| Compound | Symmetry | Theory | Shear modulus [GPa] | Young's modulus [GPa] | Poisson ratio | Density [g/cm³] | Hydrostatic bulk modulus [GPa] | Universal anisotropy index | experiment |
|---|---|---|---|---|---|---|---|---|---|
| Zr2TiNbO | No. 123 | r2SCAN | 68.8 | 180 | 0.30 | 6.71 | 153 | 0.05 | - |
| Ca2PtIn | No. 123 | r2SCAN | 19.5 | 51.7 | 0.32 | 6.62 | 47.0 | 5.9 | - |
| Ti2CrMn5B2 | No. 127 | r2SCAN | 115 | 268 | 0.17 | 6.51 | 134 | 0.44 | - |
| ZrNiAl2 | No. 63 | r2SCAN | 82.1 | 206 | 0.25 | 5.41 | 138 | 0.72 | - |
| NbOI2Br | No. 5 | r2SCAN+rVV10 | 11.0 | 27.1 | 0.24 | 4.94 | 14.9 | 1.9 | - |
| Mg4In5Ga | No. 2 | r2SCAN | 15.8 | 42.8 | 0.35 | 5.46 | 47.5 | 0.27 | - |
| HfTi2AlN | No. 63 | r2SCAN | 115 | 276 | 0.20 | 7.10 | 154 | 0.11 | - |
| Hf3GeO8 | No. 215 | r2SCAN | 99.2 | 263 | 0.32 | 9.57 | 248 | 0.17 | - |
| BiScIrO6 | No. 163 | r2SCAN | 60.7 | 157 | 0.29 | 7.64 | 119 | 0.63 | - |
| KAg3Se2 | C2/m | r2SCAN | 11.4 | 30.6 | 0.35 | 5.96 | 32.1 | 1.9 | - |
| CH3N4NaO2 | No. 14 | r2SCAN+rVV10 | 14.0 | 36.4 | 0.30 | 1.97 | 27.0 | 3.6 | - |
| mückeite (BiCuNiS3) | - | r2SCAN | 24.9 | 65.9 | 0.32 | 6.19 | 60.1 | 0.71 | density = 6.07 g/cm³ (mückeite) |